ωB97M-V//ωB97X-D3(BJ) run on gas-phase dissociative electron attachment e⁻ + SnH3(hmds) → SnH2(hmds)⁻ + H, hmds: bis(trimethylsilyl)amido (remark: not checked against measurements) finished: minimum energy thermochemically required for the reaction at 0 K = 0.81 eV
PBE0-D3(BJ)//ωB97X-D3(BJ) run on gas-phase dissociative ionization e⁻ + Hf(NMe2)3(NEtMe) → Hf(NMe2)2(NEtMe) + NMe2⁺ (rearranged) + 2 e⁻ (remark: not checked against measurements) finished: minimum energy thermochemically required for the reaction at 0 K = 9.86 eV
r²SCAN-D4//ωB97X-D3(BJ) run on the gas-phase ion-pair formation e⁻ + Sc(OH)(OiPr)2 → Sc(OH)(OiPr)⁺ + OiPr⁻ + e⁻ (remark: not checked against measurements) finished: minimum energy thermochemically required for the reaction at 0 K = 8.75 eV
r²SCAN-D4//ωB97X-D3(BJ) run on gas-phase dissociative electron attachment e⁻ + ScH(NEtMe)2 → ScH(NEtMe)⁻ (rearranged) + NEtMe (remark: not checked against measurements) finished: minimum energy thermochemically required for the reaction at 0 K = 2.99 eV